First-principles data

ωB97M-V//ωB97X-D3(BJ) run on gaseous RuClBr⁺, quartet, cation of: bromochlororuthenium finished: sextet energy relative to the quartet (without ZPE) = 0.17 eV